Calculated properties

reaction Rh(EtCp)(chd)* → Rh(cyclo[C(CHCH3)CHCHCHCH])(chd)* + H* on Rh(111), chd: 1,3-cyclohexadiene / harmonic transition-state theory on RPBE//rev-vdW-DF2 (remark: the reactant is unbound in this method, so this means little) / 200 °C forward rate constant, log10(k/s⁻¹) 8.3 / 300 °C forward rate constant, log10(k/s⁻¹) 9.1 / 400 °C forward rate constant, log10(k/s⁻¹) 9.7
dissociation of adsorbed CH3NC(CH3)NC into adsorbed CH2NC(CH3)NC and H on Ru(10-15) / harmonic transition-state theory on RPBE//rev-vdW-DF2 / 200 °C forward rate constant, log10(k/s⁻¹) 6.3 / 300 °C forward rate constant, log10(k/s⁻¹) 7.3 / 400 °C forward rate constant, log10(k/s⁻¹) 8.1 / lg(k_rev/s⁻¹) at 300 °C, site-normalised, unit coverages 5.2
surface reaction cyclo[C(CH)CCHCHCH](ads) → cyclo[C(C)CCHCHCH](ads) + H(ads) on Al3Sc(111) with mixed Al/Sc termination / harmonic transition-state theory on optB88-vdW//rev-vdW-DF2 (remark: the same calculation in rev-vdW-DF2 missed its lab check on barriers) / 200 °C forward rate constant, log10(k/s⁻¹) 0.5 / 300 °C forward rate constant, log10(k/s⁻¹) 2.7 / 400 °C forward rate constant, log10(k/s⁻¹) 4.3 / lg(k_rev/s⁻¹) at 300 °C, site-normalised, unit coverages 6.5
the reaction NHN* → NH* + N* on Mo(111) / harmonic transition-state theory on optB88-vdW//rev-vdW-DF2 (remark: the same calculation in rev-vdW-DF2 missed its lab check on barriers) / 200 °C forward rate constant, log10(k/s⁻¹) 12.5 / 300 °C forward rate constant, log10(k/s⁻¹) 12.6 / 400 °C forward rate constant, log10(k/s⁻¹) 12.7 / lg(k_rev/s⁻¹) at 300 °C, site-normalised, unit coverages -4.7
AlH(CH3)2Cl* + Cu* → Al(CH3)2Cl* + CuH* on Al-terminated θ-CuAl2(001) / harmonic transition-state theory on optB88-vdW//rev-vdW-DF2 (remark: the same calculation in rev-vdW-DF2 missed its lab check on barriers; an adsorbate has partly split; the surface itself rearranges) / log10 of the site-normalized forward rate constant in s⁻¹ at unit coverages, 200 °C 8.0 / log10 of the site-normalized forward rate constant in s⁻¹ at unit coverages, 300 °C 9.0 / log10 of the site-normalized forward rate constant in s⁻¹ at unit coverages, 400 °C 9.6
ring-opening step C6(ring, ad) → C6(chain, ad) on the Si-terminated Mo3Si(110) slab, chain-C6: a chain of bare carbon atoms, ring-C6: a ring of bare carbon atoms / harmonic transition-state theory on r²SCAN+rVV10//rev-vdW-DF2 (remark: the same calculation in rev-vdW-DF2 missed its lab check on barriers) / 200 °C forward rate constant, log10(k/s⁻¹) 6.2 / 300 °C forward rate constant, log10(k/s⁻¹) 7.5 / 400 °C forward rate constant, log10(k/s⁻¹) 8.4 / base-10 logarithm of the reverse reaction rate constant in s⁻¹ at 300 °C -1.9
the reaction SiHCl2* → SiCl2* + H* on Ir(111) / harmonic transition-state theory on rev-vdW-DF2 (remark: this method missed its lab check on barriers; the saddle is mainly another motion than the bond's breaking) / 200 °C forward rate constant, log10(k/s⁻¹) 11.4 / 300 °C forward rate constant, log10(k/s⁻¹) 11.5 / 400 °C forward rate constant, log10(k/s⁻¹) 11.6 / lg(k_rev/s⁻¹) at 300 °C, site-normalised, unit coverages 3.3
reaction SiClCH2CHCH2* → CH2CHCH2* + SiCl* on Si-terminated IrSi(011) (axes b < a < c) / harmonic transition-state theory on optB88-vdW//rev-vdW-DF2 (remark: the same calculation in rev-vdW-DF2 missed its lab check on barriers; no saddle was found on the path) / 200 °C forward rate constant, log10(k/s⁻¹) 7.1 / 300 °C forward rate constant, log10(k/s⁻¹) 8.7 / 400 °C forward rate constant, log10(k/s⁻¹) 9.7 / lg(k_rev/s⁻¹) at 300 °C, site-normalised, unit coverages 9.5
reaction AlH(EtCp)* → AlH* + (EtCp)* on Al/Co-terminated CoAl(110) / harmonic transition-state theory on optB88-vdW//rev-vdW-DF2 (remark: the same calculation in rev-vdW-DF2 missed its lab check on barriers; no saddle, and the path may rise further) / 200 °C forward rate constant, log10(k/s⁻¹) 5.7 / 300 °C forward rate constant, log10(k/s⁻¹) 7.0 / 400 °C forward rate constant, log10(k/s⁻¹) 8.0 / lg(k_rev/s⁻¹) at 300 °C, site-normalised, unit coverages 4.9
SiH3* → SiH2* + H* on C49 TiSi2(021) (Si-terminated, a < c < b setting) / harmonic transition-state theory on optB88-vdW//rev-vdW-DF2 (remark: the same calculation in rev-vdW-DF2 missed its lab check on barriers) / 200 °C forward rate constant, log10(k/s⁻¹) 7.6 / 300 °C forward rate constant, log10(k/s⁻¹) 8.6 / 400 °C forward rate constant, log10(k/s⁻¹) 9.2 / lg(k_rev/s⁻¹) at 300 °C, site-normalised, unit coverages 8.9
reaction Al(acac)* → Al* + acac* on Al/Ni-terminated NiAl(110), acac: acetylacetonate / harmonic transition-state theory on optB88-vdW//rev-vdW-DF2 (remark: the same calculation in rev-vdW-DF2 missed its lab check on barriers) / 200 °C forward rate constant, log10(k/s⁻¹) -3.5 / 300 °C forward rate constant, log10(k/s⁻¹) -0.6 / 400 °C forward rate constant, log10(k/s⁻¹) 1.4 / lg(k_rev/s⁻¹) at 300 °C, site-normalised, unit coverages 11.3
BN* ⟶ B* + N* at the Si-terminated RhSi(011) surface (MnP structure, lattice constants b < a < c) / harmonic transition-state theory on RPBE//rev-vdW-DF2 / 200 °C forward rate constant, log10(k/s⁻¹) -16.1 / 300 °C forward rate constant, log10(k/s⁻¹) -11.0 / 400 °C forward rate constant, log10(k/s⁻¹) -7.5 / lg(k_rev/s⁻¹) at 300 °C, site-normalised, unit coverages 6.4
CH3CHCH3* → CH3CCH3* + H* on the Al-terminated Al3Ti(110) surface / harmonic transition-state theory on rev-vdW-DF2 (remark: this method missed its lab check on barriers) / 200 °C forward rate constant, log10(k/s⁻¹) -0.5 / 300 °C forward rate constant, log10(k/s⁻¹) 1.8 / 400 °C forward rate constant, log10(k/s⁻¹) 3.5 / lg(k_rev/s⁻¹) at 300 °C, site-normalised, unit coverages 5.2
H loss from CH2N* to give HCN* and H* on the Si-terminated (10-11) facet of hexagonal-phase MoSi2 / harmonic transition-state theory on r²SCAN+rVV10//rev-vdW-DF2 (remark: the same calculation in rev-vdW-DF2 missed its lab check on barriers) / 200 °C forward rate constant, log10(k/s⁻¹) 5.7 / 300 °C forward rate constant, log10(k/s⁻¹) 7.0 / 400 °C forward rate constant, log10(k/s⁻¹) 7.9 / lg(k_rev/s⁻¹) at 300 °C, site-normalised, unit coverages 3.9
scission of AlCl3F* into AlCl2F* and Cl* on γ-TiAl(110) terminated by Al / harmonic transition-state theory on rev-vdW-DF2 (remark: this method missed its lab check on barriers) / 200 °C forward rate constant, log10(k/s⁻¹) 12.3 / 300 °C forward rate constant, log10(k/s⁻¹) 12.3 / 400 °C forward rate constant, log10(k/s⁻¹) 12.3 / lg(k_rev/s⁻¹) at 300 °C, site-normalised, unit coverages 10.0
CHCHCHCHCHCH* dissociation to 2 CHCHCH* on Cu(111) / harmonic transition-state theory on RPBE//rev-vdW-DF2 / 200 °C forward rate constant, log10(k/s⁻¹) -3.2 / 300 °C forward rate constant, log10(k/s⁻¹) -0.3 / 400 °C forward rate constant, log10(k/s⁻¹) 1.8 / lg(k_rev/s⁻¹) at 300 °C, site-normalised, unit coverages 9.0